short-circuited metal-insulator-metal stack (metal: Al(111), insulator: wurtzite Al₀.₆₇Sc₀.₃₃N(0001)), 8 cation planes thick, ordered alloy with zigzag chains of the rarer cation, fcc Al strained to fit the film, abrupt single-domain model, with 1 N added for each outermost cation at its top interface, polarized away from the top interface by TASK on r2SCAN+rVV10 geometries (remark: not checked against measurements; an electrode reconstructed; an electrode reconstructed in the reference capacitor) → change in electron barrier height at the top interface relative to the stoichiometric interface 0.73 eV
a shorted capacitor of polar (Pca21) Hf0.5Zr0.5O2 (111) between Ru(0001) electrodes, 6 cation planes thick, ordered alloy, hcp Ru strained to fit the film, abrupt single-domain model, polarization counted from cubic fluorite, with 1/4 O removed for each outermost cation at its top interface, polarized away from the top interface by LDA on r2SCAN+rVV10 geometries (remark: not checked against measurements) → change in electron barrier height at the top interface relative to the stoichiometric interface -0.14 eV
a shorted capacitor of polar (Pca21) Hf0.5Zr0.5O2 (001) between Mo(110) electrodes, 8 cation planes thick, ordered alloy, bcc Mo strained to fit the film, abrupt single-domain model, polarization counted from cubic fluorite, with 1/6 O removed for each outermost cation at its top interface, polarized away from the top interface by RPBE on r2SCAN+rVV10 geometries (remark: not checked against measurements) → change in electron barrier height at the top interface relative to the stoichiometric interface 0.06 eV
a shorted capacitor of polar (Pca21) Hf0.5Zr0.5O2 (001) between W(110) electrodes, 8 cation planes thick, ordered alloy, bcc W strained to fit the film, single domain, polarization counted from cubic fluorite, with Si in place of all the outermost cations at its top interface, polarized toward the top interface by LDA on r2SCAN+rVV10 geometries (remark: not checked against measurements) → change in electron barrier height at the top interface relative to the stoichiometric interface -0.59 eV